Computed values

Within r2SCAN meta-GGA, IrNiCr2 (space group No. 123) (remark: metallic, and in good metals electrons carry most of the heat) is found to have a B/G of 1.52, a vl of 5.62 km/s, a speed of sound (transverse waves) of 3.32 km/s, a Debye-averaged speed of sound of 3.68 km/s, a Debye temperature θD of 471 K and a minimum phonon thermal conductivity of 1.3 W/(m·K). U3SrBa4O12 (space group No. 5) was studied in r2SCAN+U, where its Ba 5p electron count per atom (filled states) equals 5.9, its occupied Ba 5p band center relative to the valence band maximum equals -13.84 eV, its U 6d electron count per atom (filled states) equals 1.6, its occupied U 6d band center relative to the valence band maximum equals -5.30 eV, its U 5f electron count per atom (filled states) equals 2.7 and its occupied U 5f band center relative to the valence band maximum equals -2.58 eV. AgNaAs2O6 (space group No. 15) was studied in r2SCAN meta-GGA, where its energy separation between the two highest valence bands equals 0.00 eV. Within r2SCAN meta-GGA, Ga4V2Hf (space group No. 139) is found to have a Hf 5d partial density of states at the Fermi level per eV per Hf atom of 0.42, a V 3d partial density of states at the Fermi level per eV per V atom of 0.25, a Ga 4s partial density of states at the Fermi level per eV per Ga atom of 0.006 and a Ga 4p partial density of states at the Fermi level per eV per Ga atom of 0.048. Within r2SCAN meta-GGA, Ag2YBa (space group No. 123) is found to have a Ba 5d partial density of states at the Fermi level per eV per Ba atom of 1.23, an Y 4d partial density of states at the Fermi level per eV per Y atom of 1.26 and an Ag 4d partial density of states at the Fermi level per eV per Ag atom of 0.058. C6H3KN8O9 (space group P-1) was studied in r2SCAN+rVV10, where its effective mass of electrons equals 7.30 m_0. LaMo2Ge2C (space group P4/mmm) was studied in r2SCAN meta-GGA, where its stiffness matrix element C11 equals 364 GPa, its stiffness matrix element C12 equals 85.9 GPa, its stiffness matrix element C13 equals 82.4 GPa, its stiffness matrix element C33 equals 263 GPa, its stiffness matrix element C44 equals 85.7 GPa and its stiffness matrix element C66 equals 85.7 GPa. MnMgCu2S4 (space group No. 121) was studied in r2SCAN meta-GGA, where its logarithmic volume derivative of the magnetic moment equals 1.02 and its bulk modulus of elasticity equals 70.9 GPa. In the lab, UB4H16 (P41212) shows a density of 2.67 g/cm³. UB4H16 (space group No. 63) was studied in r2SCAN+rVV10, where its crystallographic density Dx equals 2.77 g/cm³. Pd3NaO4 (space group No. 223) was studied in HSE06 hybrid DFT, where its calculated band gap equals 0.00 eV. Within r2SCAN meta-GGA, Ag3SrS3 (space group No. 148) is found to have a calculated band gap of 0.00 eV. ZrAg2Cs2S4 (space group No. 21) was studied in r2SCAN+rVV10 shifted to the HSE06 gap, where its static index of refraction (electronic only) equals 2.19, its high-frequency dielectric constant ε∞ equals 4.80, its n(589 nm) equals 2.30, its double refraction at long wavelengths equals 0.070, its Δn(589 nm) equals 0.083 and its Abbe number Vd equals 14.